RPBE//rev-vdW-DF2 predicts that 1,3-cyclohexadiene on Ir(100) (1.19 nm² cell, chd: 1,3-cyclohexadiene) (remark: not checked against measurements; at best metastable in rev-vdW-DF2; a forced packing, past saturation) has a mean energy of adsorption per adsorbed species at 4.2 nm⁻² (more negative = stronger binding, zero = unbound) of 0.37 eV and a mean energy of adsorption per adsorbed species at 5.0 nm⁻² (more negative = stronger binding, zero = unbound) of 1.34 eV.